| Crystal | Symmetry | Case | Theory | Remark | Result |
|---|---|---|---|---|---|
| bare Ir(111) substrate | - | ordered monolayer of the alcohol C12H26O (R-OH → RO* + ½ H2, R = dodecyl), grafting density 3.93 molecules/nm², 1 per simulation cell | rev-vdW-DF2 | this kind of calculation missed its lab check; such tilts were far too large | θ_tilt of the chains (vs surface normal) 48 degrees |
| NbC | Fm-3m | O trapped at a vacancy of Nb, O next to 5 Nb, host C displaced off the lattice sites | r2SCAN | not checked against measurements | vacancy trapping energy of interstitial oxygen neglecting zero-point energy (positive when trapping is favorable) 3.70 eV; binding energy Eb between the vacancy and the O interstitial (zero-point vibrations included, positive if binding is favourable) 3.70 eV |
| reaction SiH3N(CH3)2* → N(CH3)2* + SiH3* on Ni/Si-terminated NiSi(111) precovered with 1.9 dmap per nm² | - | 1.54 nm² cell, dmap: 1-dimethylamino-2-propoxide | harmonic transition-state theory on r²SCAN+rVV10//rev-vdW-DF2 | the same calculation in rev-vdW-DF2 missed its lab check on clean surfaces' barriers; an adsorbed state may be short-lived; the layer has a lower arrangement that the search missed; may be too fast, as any rise to the separated fragments isn't counted | log₁₀ of the forward rate constant kf (s⁻¹) at 200 °C 9.5; log₁₀ of the forward rate constant kf (s⁻¹) at 300 °C 10.1; log₁₀ of the forward rate constant kf (s⁻¹) at 400 °C 10.6 |
| (101) face of α-cristobalite (SiO2) bearing 4.9 single silanols (≡Si–OH) per square nanometre | - | reaction O-SiHMe(OEt)* + H2O → O-SiHMe(OH)* + EtOH (co-reactant's ligand exchange; following O-H* + SiHMe(OEt)2 → O-SiHMe(OEt)* + EtOH; the grafted Si is bonded to one O of the surface), cell area 1.63 nm² | r²SCAN+rVV10 | charges from the smooth valence density | AIM charge of the reacting Si atom in the transition structure 3.00 e |
| amorphous InGaZnO_x (In/Ga/Zn molar ratio 3/1/1) | - | O atom (bonded to 4 In; 3.77 Å from the defect) at an O vacancy holding one H (charge -1; as H on metal; the missing O was bonded to 3 In and 1 Ga; nearest metals Ga at 1.6 Å, In at 1.8 Å, In at 2.3 Å, In at 2.7 Å and In at 3.4 Å) | r2SCAN | such values missed their lab check; a learned potential made the glass; metals trap two of the electrons, and in HSE06 such forms are almost never as stable as charge +1 | nuclear quadrupole coupling constant C_Q of ¹⁷O 5.30 MHz; electric field gradient asymmetry parameter 0.28 |
| F-43m ZnTe host with sodium incorporated at 3.12% of the zinc lattice positions (5.6×10²⁰ cm⁻³) | - | periodic dopant array, charge state q = 0, cell fixed to the undoped r2SCAN+rVV10 lattice, no SOC | TASK on r²SCAN geometries | not checked against measurements | EV − EF (undoped host with the same number of holes in jellium) 0.164 eV |
| amorphous In-Ga oxide (In:Ga = 3:1) | - | O atom (bonded to 3 In and 1 Ga; 3.24 Å from the defect) at an O vacancy (charge 0; the missing O was bonded to 2 In and 2 Ga; nearest metals Ga at 1.7 Å, In at 2.3 Å, Ga at 2.4 Å, In at 2.5 Å and Ga at 3.5 Å) | r2SCAN | not checked against measurements; a learned potential made the glass; the structure isn't a minimum in HSE06; it may ionize in a larger cell; with the core hole its sign may differ | initial-state O 1s core-level binding energy shift relative to the O average in the defect-free film 0.14 eV; initial-state O 1s core-level binding energy shift relative to the same atom in the defect-free structure -0.08 eV |
| the reaction RuCl2(CO)3* → RuCl2(CO)2* + CO* on Ru(0001) precovered with 11.8 Si per nm² | - | 1.02 nm² cell | optB88-vdW//rev-vdW-DF2 | the same calculation in rev-vdW-DF2 missed its lab check on clean surfaces' barriers; the surface itself rearranges; an adsorbed state may be short-lived; it may split as it lands; the layer has a lower arrangement that the search missed; the barrier may be too high, as the path starts above the reactants' lowest state; the layer rearranges into a lower form than its reference | ETS − EIS, with the adsorbed reactant as initial state 1.07 eV |
| AlAs | F-43m, No. 216 | under [110] uniaxial compressive stress | r2SCAN | past the first instability in r2SCAN | energy increase ΔE over the unstrained state at 14% compressive strain 215.0 meV per atom; energy increase ΔE over the unstrained state at 16% compressive strain 291.4 meV per atom; energy increase ΔE over the unstrained state at 18% compressive strain 377.7 meV per atom; energy increase ΔE over the unstrained state at 19% compressive strain 422.0 meV per atom; energy increase ΔE over the unstrained state at 20% compressive strain 465.2 meV per atom |
| bare cubic TaN(100), distorted | - | reaction BH3 → BH2* + H* (dissociative adsorption), 1.54 nm² supercell | r²SCAN+rVV10 | this method missed its lab check on barriers; its electronic state is in doubt; the ideal slab's distortion is peculiar to this cell | barrier height referenced to the adsorbed state 0.80 eV; ETS − E(separated reactants) -2.06 eV |
| non-crystalline Sc2O3 | - | one Kr atom, energetically preferred site in one glass model, centered 2.29 Å from the nearest atom of the unperturbed network, closest approach Kr–Sc at 2.64 Å | PBE0-D3(BJ) on r²SCAN+rVV10 geometries | not checked against measurements; a learned potential made the glass; bonds of the glass change | binding energy of the dissolved species in the host (free gas as zero, negative if bound) 2.12 eV |
| amorphous Ga-Zn mixed oxide with a molar Ga-to-Zn ratio of 1:1 | - | O atom (bonded to 2 Ga and 1 Zn; 3.39 Å from the defect) at an O vacancy (charge +2; the missing O was bonded to 2 Ga and 1 Zn; nearest metals Ga at 2.7 Å, Ga at 3.2 Å, Ga at 3.3 Å, Zn at 3.4 Å and Ga at 3.5 Å) | r2SCAN | such values missed their lab check; a learned potential made the glass; includes a lasting rearrangement of the glass | nuclear quadrupole coupling constant C_Q of ¹⁷O 5.03 MHz; electric field gradient asymmetry parameter 0.81 |
| SiH3SiH2 adsorbed on Ni-terminated δ-Ni2Si(100) (axes b < a < c) precovered with 5.7 Cl per nm² | - | 1.05 nm² cell | rev-vdW-DF2 | the layer rearranges into a higher form than its reference, and a lower one may exist; an adsorbate has partly split | net QTAIM charge on the adsorbate 0.43 e; adsorption-induced work function shift Δφ -0.47 eV; top harmonic vibrational frequency of the adsorbed species 2164 cm^-1 |
| CoSi | P213, No. 198 | free-standing (110) slab, 0.62 nm thick,, Si-terminated 12-layer film, both faces cut 0.58 Å above the next Co/Si layer, one-sided ordered N adsorption of 3.7 atoms/nm² on the top | r2SCAN | magnetic here, unlike the bulk, perhaps spuriously; functionals differ widely on its moments; the adsorbed layer is unstable against desorbing as molecules | density of states at the Fermi energy per conductor atom 0.214 states/(eV atom) |
| charge-compensated Nd-doped tetragonal ZrO2 (P42/nmc) with Nd on 6.25% of cation sites and vacancies on 1.56% of O sites | - | lattice-matched to the polar phase's (001) plane under 0% biaxial strain, own minimum-energy orientation, cation disorder from a single Zr30Nd2O63 SQS | r²SCAN+rVV10 | - | effective coordination number around Nd 7.8; mean interatomic distance from Nd to its bonded neighbors 2.395 Å; effective coordination number around Zr 6.3; mean interatomic distance from Zr to its bonded neighbors 2.144 Å; effective coordination number around O 3.2; mean interatomic distance from O to its bonded neighbors 2.154 Å |
| non-crystalline CaMgSi2O6 | - | reaction Si-O + NH3 → Si-NH2 + H-O of one molecule with one Si-O bond, at one 1.62 Å bond picked for a low transition state, with the attacked Si bonded to 4 O, and the leaving O to 1 Si, 2 Mg and 1 Ca at angles of 77°, 96° and 147° to the bond | rev-vdW-DF2 on r²SCAN+rVV10 geometries | barely checked against measurements; a learned potential made the glass; other bonds change too; probably about 0.2 eV too low, to judge by coupled cluster on molecules; the search is unsure in glasses with a metal; the highest of 3 saddles; the attacked bond doesn't fully break | ETS (vs. free gas + empty glass) 1.27 eV |
| interstitial H in amorphous In-Ga oxide (In:Ga = 1:2) | - | 180-atom sample no. 8 | DD-PBE0 + transition-state theory with r²SCAN prefactors | a learned potential made the glass; the activation energy is too high, to judge by measurements | log10 of the defect diffusivity in cm²/s, charge +1, 100 °C -22.4; log10 of the defect diffusivity in cm²/s, charge +1, 200 °C -17.8; log10 of the defect diffusivity in cm²/s, charge +1, 300 °C -14.9; log10 of the defect diffusivity in cm²/s, charge +1, 400 °C -12.8 |
| hydroxylated monoclinic ZrO2(-111) with 4.5 μ-OH per nm², after adsorbing 0.8 HCl/nm² | - | removal of one surface atom as H2O(g), 1.33 nm² supercell | r²SCAN+rVV10 | not checked against measurements; a rebuilt layer, which a real surface needn't reach; an upper bound | energy of removal at the most favourable site found, using surface ligands where any are needed 1.32 eV |
| SiH2I2* → SiH2I* + I* on a RuSi(110) slab (CsCl type, Ru/Si-terminated) with a preadsorbed O coverage of 12.3 nm⁻² | - | supercell area of 0.97 nm² | harmonic transition-state theory on optB88-vdW//rev-vdW-DF2 | the same calculation in rev-vdW-DF2 missed its lab check on clean surfaces' barriers; the surface itself rearranges; the layer rearranges into a lower form than its reference; it may split as it lands; the layer has a lower arrangement that the search missed; counts from the reactant's rearranged layer; the search may have missed a lower arrangement of the layer; may include a further rebuilding of the surface | log₁₀ of the forward rate constant kf (s⁻¹) at 200 °C -3.2; log₁₀ of the forward rate constant kf (s⁻¹) at 300 °C -0.3; log₁₀ of the forward rate constant kf (s⁻¹) at 400 °C 1.6 |
| β-Ga2O3 | - | complex of a calcium dopant on a gallium site and an oxygen monovacancy, O site with 3 Ga neighbours at a mean 1.91 Å and Ga site with 6 O neighbours at a mean 2.00 Å, magnetic moment 0 μ_B at q = +1 and 1 μ_B at q = 0 | DD-r²SCAN | one charge is never the lowest (negative U); one vibration describes it poorly; the host also self-traps holes; such barriers missed their lab check, and real ones can be far lower | height of the crossing point above the initial-state minimum in the configuration coordinate diagram, hole capture at q = 0 1.13 eV |
| the reactant complex of the gas-phase abstraction ZrCl4 + GeH3 → ZrCl3 + GeH3Cl | - | doublet | PBE0-D3(BJ)//ωB97X-D3(BJ) | not checked against measurements | H_rel (298 K, separated reactants as zero) -24.2 kJ/mol |
| V2N | P-31m, No. 162 | gallium dopant on a nitrogen site, most stable of the symmetry-inequivalent sites, chemical-potential limits from the pure elements or the onset of spontaneous vacancies, other compounds neglected | r2SCAN | not checked against measurements | defect formation energy of dissolved Ga, V-rich chemical potentials, bulk Ga reference 3.43 eV; defect formation energy of dissolved Ga, N-rich chemical potentials, bulk Ga reference 6.71 eV |
| bare Mo(110) | - | O atom (in C11H10Co2O5; bonded to C, and to 3 Mo of the surface) of the adsorbed product of the step CCTBA → CO* + C11H10Co2O5* (CCTBA dissociates at its Co-C bond), coverage 0.89 per nm² | r²SCAN ΔSCF on r²SCAN+rVV10 geometries | its lab check passed, but had no case like this; the product may have lower forms | O 1s binding energy (referenced to the Fermi level, calibrated to one measured line) 531.90 eV |
| cubic GaP | - | complex of a gallium monovacancy and a hydrogen interstitial defect, charge 0, spin 1, about C3v symmetry, nucleus: P with 4 Ga at 2.36 to 2.38 Å, 3.91 Å from the atom with the most spin, mean of 6 alike | PBEsol on HSE06 geometries | - | spin density integrated over the atom's Voronoi cell 0.044 electrons |
| cubic BN | - | antisite boron on the nitrogen sublattice, charge +4, C3v symmetry, atom: the defect's B, with 3 N and 3 B as neighbours | r2SCAN | - | maximum eigenvalue of the atom's 3×3 on-site Hessian block (all other atoms frozen) 20.1 eV/Å²; middle eigenvalue of the on-site force-constant matrix with all other atoms held fixed 19.9 eV/Å²; on-site IFC (softest axis, other atoms fixed) 17.6 eV/Å² |
| monoclinic HfO2 | P21/c, No. 14 | complex of a nitrogen dopant on an oxygen site and a scandium dopant on a hafnium site, minimum-energy configuration at every charge state | r2SCAN | not checked against measurements | Ω_rel for q = +1 with EF at the valence-band maximum 2.1 Å3; defect relaxation volume in charge state +1 at EF = E_CBM 3.0 Å3 |
| hexagonal La2O3 | P-3m1, No. 164 | complex of a fluorine dopant on an oxygen site and a silicon dopant on a lanthanum site, charge +1, spin 1/2, on the O site with 6 La at a mean 2.73 Å, about C1 symmetry, nucleus: La with 6 O at 2.33 to 2.83 Å and 1 F at 2.73 Å, with the most spin | DD-PBE0 on HSE06 geometries | hardly checked against measurements for such a metal; this charge is never the stable one; the cell is far too small for this state; the orbital term is left out, and may be large; the isotropic part lacks core polarization | isotropic hyperfine constant a_iso of ¹³⁹La 64.9 MHz; ¹³⁹La dipolar hyperfine term A_dip (A∥ = A_iso + 2A_dip) 12.1 MHz |
| amorphous Ga-Zn mixed oxide with a molar Ga-to-Zn ratio of 5:1 | - | Ga atom (bonded to 4 O; to 5 O without the defect; 3.99 Å from the defect) at an O vacancy (charge +2; the missing O was bonded to 3 Ga; nearest metals Ga at 2.0 Å, Ga at 2.2 Å, Ga at 2.2 Å, Ga at 3.1 Å and Ga at 3.6 Å) | LAK on r²SCAN geometries | such values missed their lab check; a learned potential made the glass | ⁷¹Ga quadrupole coupling constant (C_Q) -26.7 MHz |
| amorphous In-Ga mixed oxide with a molar In-to-Ga ratio of 1:1 | - | O atom (bonded to 3 In and 1 Ga at 1.87 to 2.35 Å), melt-quench model no. 5, without defects | r²SCAN with semicore states | such values missed their lab check; a learned potential made the glass | nuclear quadrupole coupling constant C_Q of ¹⁷O -2.03 MHz |
| silicon (100) surface, initially bare with p(2×2) buckled dimers, with 10.2 × 10¹⁴ I atoms/cm² adsorbed | - | 1.18 nm² supercell | HSE06//r²SCAN+rVV10 | a rebuilt layer, which a real surface needn't reach; r2SCAN+rVV10 missed its lab check on level shifts | vacuum-level shift ΔE_vac from the unmodified surface, with the slab-interior potential as reference 0.26 eV |
| ABC-type thermal ALD process for Al3Ti on Al-terminated Al3Ti(110) (A = Ti(N(CH3)2)4, B = Al(CH3)3, C = H2) | - | doses: 10 Pa for 2 s then 100 Pa for 10 s then 100 Pa for 10 s, with 5 s purges | a mean-field microkinetic model on optB88-vdW//rev-vdW-DF2 (worse than guessing on published processes) | this model missed its lab check; the model has no sink for the precursor's carbon, so any that stays limits growth; saturation is unsure, as dense layers rebuild the surface; no growth of Al3Ti, with solid TiC favoured; that may be false, as this functional puts deposition too far uphill | net Ti atom uptake per ALD cycle at 200 °C 0.00 atoms/nm² |
| m-HfO2(010) sandwiched by Mo(110) electrodes | - | added N atom (bonded to 3 Mo at 2.08 to 2.26 Å and 2 Hf at 2.20 to 2.24 Å; 1.4 Å outside the electrode's outer plane) at N on O's site (1.4 Å outside the electrode's outer plane) in a stack | PBEsol ΔSCF on r²SCAN geometries | atoms' shifts narrowly missed their lab check; one small model of the interface; the oxide's binding energies are probably too high | N 1s BE (vs. EF, calibrated to one measured line) 397.25 eV |